First-principles data

Compound, Space group, Theory, Atomic volume [Å³/atom]
SnIn2Se, I-42d, HSE, 33.1